We ran DFT (r2SCAN) on AgGa4Al3 (C2/m) and found that its formation energy is 0.10 eV atom⁻¹.